Simulation summary

At the HSE06+BSE level, a free-standing 2D crystal of HfSnS4 (Pmc2_1) (1 layer) shows a binding energy of the lowest zero-momentum exciton of 0.588 eV and an EX (lowest bright state) of 1.378 eV.
At the HSE06+BSE level, RbLiSnCl6 (P312) shows a binding energy of the lowest zero-momentum exciton of 2.212 eV and an EX (lowest bright state) of 2.921 eV.